When O on C's site in 3C-SiC (F-43m) (charge +1, 1 unpaired electron, no free-carrier scattering, 1e20 defects/cm³) is calculated with PBEsol (partly with r²SCAN force constants) + T-matrix and Boltzmann transport (remark: the same calculation in r2SCAN missed its lab check on dopants that give free carriers; the defect's scattering is probably a little low; leaves out scattering by the defect's spin or reorientation), the LTC at 300 K with the defect modelled solely by changes in interatomic force constants is 247 W m-1 K-1.